At the TASK level, an oxygen vacancy near the a-SiO2/β-Ga2O3(010) interface (site 5.3 Å inside β-Ga2O3, measured from interface 1, coordinated by 3 Ga) (remark: one site in one model; shallow levels aren't counted) shows a stable charge with the Fermi level at the VBM of β-Ga2O3 of 2 e and a stable charge with the Fermi level at the CBM of β-Ga2O3 of 0.00 e.
At the HSE06 level, an O vacancy with added H near the interface of amorphous Al2O3 on β-Ga2O3(-201) (3.3 Å into the β-Ga2O3 from interface 1) (remark: one site in one model; shallow levels aren't counted; the passivant doesn't stay bonded at the defect) shows a stable charge with the Fermi level at the VBM of β-Ga2O3 of 3 e and a stable charge with the Fermi level at the CBM of β-Ga2O3 of 1 e.